Crystal & Symmetry & Case & Theory & Remark & Result \\
\hline
ScU3Co6Ge2 & P3m1 & - & AM05 & - & density of states within about 0.4 eV of the Fermi energy 1.307 states/eV per atom; near-E$_{F}$ spin polarization 9.62 %; maximum local spin moment 0.683 μB; energy of mixing ΔE$_{mix}$ (reference states: U$_{2}$Co$_{3}$Ge and Sc$_{2}$Co$_{3}$Ge, both in space group P63/mmc) 25.31 meV/atom \\
orthorhombic Al$_{3}$Ti$_{3}$Zr$_{2}$ & F222 & - & DFT-PBEsol & - & density of states within about 0.4 eV of the Fermi energy 1.022 states/eV per atom; energy of mixing ΔE$_{mix}$ (reference states: Ti$_{5}$Al$_{3}$ and Zr$_{5}$Al$_{3}$, both in space group Fmmm) 6.086 meV/atom \\
orthorhombic AgAuCu$_{4}$Ga$_{2}$Te$_{8}$ & Imm2 & - & BEEF-vdW & - & density of states within about 0.4 eV of the Fermi energy 0.477 states/eV per atom \\
monoclinic CuMg$_{11}$Y & C2/m & neutral Y-on-Cu antisite ($\mathrm{Y_{Cu}}$), 52-atom host supercell & HISS & - & density of states within about 0.4 eV of the Fermi energy 0.382 states/eV per atom \\
UFe8Al4 & C2/m & neutral antisite U on the Fe sublattice (site 2 of 2), periodic cell with 26 atoms & DFT-PBEsol & doubtful & density of states within about 0.4 eV of the Fermi energy 0.988 states/eV per atom; near-E$_{F}$ spin polarization -27.56 %; total spin moment m$_{s}$ of the cell 17.74 μB; maximum local spin moment 2.119 μB \\
hexagonal GaHf$_{2}$N & P6$_{3}$/mmc & - & DFT-PBEsol & - & density of states within about 0.4 eV of the Fermi energy 0.308 states/eV per atom \\
VRh & P4/mmm & - & MVS & - & density of states within about 0.4 eV of the Fermi energy 1.039 states/eV per atom \\
orthorhombic Au$_{3}$GaSr$_{2}$ & Pmm2 & neutral Au vacancy ($\mathrm{V_{Au}}$) (next to 1 Au and 2 Ga), 24-atom host supercell & DFT-r2SCAN & - & density of states within about 0.4 eV of the Fermi energy 0.494 states/eV per atom \\
rhombohedral Cu$_{3}$Rh$_{3}$S$_{8}$ & R$\bar{3}$m & neutral Rh-on-Cu antisite ($\mathrm{Rh_{Cu}}$) (4-fold site), 28-atom host supercell & mBEEF & - & density of states within about 0.4 eV of the Fermi energy 0.527 states/eV per atom \\
tetragonal AgZn$_{2}$Zr & P4/mmm & neutral Zn-on-Zr antisite ($\mathrm{Zn_{Zr}}$), 32-atom host supercell & r2SCAN+D3(BJ)-ATM & - & density of states within about 0.4 eV of the Fermi energy 0.474 states/eV per atom \\
ScPt2Zn2Ga2 & R-3m & neutral Zn-on-Sc antisite, 28-atom cell & r2SCAN+D3(BJ)-ATM+SOC & - & density of states within about 0.4 eV of the Fermi energy 0.360 states/eV per atom \\
Rh4Ni & I4/m & - & DFT-r2SCAN & - & density of states within about 0.4 eV of the Fermi energy 1.466 states/eV per atom \\
tetragonal Al$_{2}$MnPt$_{3}$ & P4/mmm & Pt-site Ni ($\mathrm{Ni_{Pt}}$) (next to 8 Al and 4 Pt), substitution level 1/12 & DFT-PBEsol & - & density of states within about 0.4 eV of the Fermi energy 0.345 states/eV per atom; total spin moment m$_{s}$ of the cell 0.000 μB; maximum local spin moment 3.704 μB \\
V3W5 & Im-3m & - & DFT-PBEsol & - & density of states within about 0.4 eV of the Fermi energy 0.612 states/eV per atom \\
orthorhombic BaGa$_{6}$Mg$_{2}$ & Immm & Ba-site Sr ($\mathrm{Sr_{Ba}}$), substitution level 1/4 & DFT-PBEsol & - & density of states within about 0.4 eV of the Fermi energy 0.328 states/eV per atom \\
monoclinic Pd$_{4}$YZn$_{8}$ & C2/m & Zn-site Mg ($\mathrm{Mg_{Zn}}$) (12-fold site), substitution level 1/16 & SOGGA & - & density of states within about 0.4 eV of the Fermi energy 0.444 states/eV per atom \\
Ba8CuGa2 & C2/m & K substituting for Ba (next to 1 Cu and 3 Ga), 12.5% K & DFT-PBEsol & - & density of states within about 0.4 eV of the Fermi energy 1.020 states/eV per atom \\
cubic Ni$_{3}$Sb & Pm$\bar{3}$n & neutral Sb vacancy ($\mathrm{V_{Sb}}$), 32-atom host supercell & DFT-r2SCAN & doubtful: the average over energy may be far from the value at the Fermi level itself, and can even change the other way & density of states within about 0.4 eV of the Fermi energy 1.330 states/eV per atom \\
MoSi2-type AlAu$_{2}$ & - & Al-site In ($\mathrm{In_{Al}}$), substitution level 1/9 & r2SCAN+SOC & - & density of states within about 0.4 eV of the Fermi energy 0.234 states/eV per atom \\
orthorhombic EuGeSiZn$_{2}$ & Cmcm & - & PBEsol+D3(BJ)+U & - & density of states within about 0.4 eV of the Fermi energy 0.292 states/eV per atom; near-E$_{F}$ spin polarization 11.87 %; maximum local spin moment 6.720 μB \\
hexagonal PtSn$_{2}$Ti$_{6}$ & P$\bar{6}$2m & - & DFT-PBEsol & - & density of states within about 0.4 eV of the Fermi energy 1.041 states/eV per atom \\
tetragonal Co$_{8}$Ge$_{4}$LiZn$_{3}$ & I4/mmm & - & DFT-PBEsol & - & density of states within about 0.4 eV of the Fermi energy 0.542 states/eV per atom; Voigt–Reuss–Hill shear modulus 79.35 GPa; Young's modulus (Voigt–Reuss–Hill average) 207.1 GPa; maximum zone-centre phonon frequency ω$_{max}$ of the modelled cell 459.4 cm-1; energy of mixing ΔE$_{mix}$ (reference states: Co$_{2}$ZnGe and Co$_{2}$LiGe, both in space group P4/mmm) -29.75 meV/atom; Poisson's ratio ν$_{H}$ in the Hill approximation 0.305 \\
ZrCuAl2 & P4/mmm & neutral Zr-on-Cu antisite, 32-atom cell & r2SCAN+SOC & - & density of states within about 0.4 eV of the Fermi energy 0.360 states/eV per atom \\
tetragonal AgAl$_{6}$ & I4/mmm & neutral Al vacancy ($\mathrm{V_{Al}}$) (site 3 of 3), 35-atom host supercell & DFT-HSE06 & - & density of states within about 0.4 eV of the Fermi energy 0.293 states/eV per atom \\